DFT results

formula; system; theory; remark; log10 uptake-rate ratio, Mo(110) over Si₃N₄, at 150 °C (lower bound); log10 uptake-rate ratio, Mo(110) over Si₃N₄, at 250 °C (lower bound); log10 uptake-rate ratio, Mo(110) over Si₃N₄, at 350 °C (lower bound); upper estimate of log10 of the uptake rate on Mo(110) relative to Si₃N₄ at 150 °C; upper estimate of log10 of the uptake rate on Mo(110) relative to Si₃N₄ at 250 °C; upper estimate of log10 of the uptake rate on Mo(110) relative to Si₃N₄ at 350 °C
bare Mo(110) versus amorphous Si₃N₄ with 4.3 NH₂ and 4.3 NH per nm²; "initial uptake of Mo(C6H6)2 after the inhibitor (dimethylamino)trimethylsilane (100 Pa; a layer with a one-molecule gap in each cell wherever it stays), precursor gas at 10 Pa"; transition-state theory on rev-vdW-DF2//r2SCAN+rVV10 (no better than guessing on published processes); "this method missed its lab check on sticking probabilities; first steps on ideal surfaces, not a film's selectivity; one patch of a glass that a learned potential made; the limits are for a further step that takes 1 s or no time; the slab has a lower form; this approach missed its lab check on selectivity; uptake on Mo(110) may be too high; uptake on Si3N4 may be too low"; 18.0; 15.6; 13.9; 21.6; 18.3; 16.0